## the reaction Ni(tmeda)Cl2(g) + SiH4(g) → Ni(s) + tmeda(g) + SiCl2(g) + 2 H2(g), tmeda: tetramethylethylenediamine
CCSD(T) with measured sublimation enthalpies results
reaction enthalpy at 298 K: 1.46 eV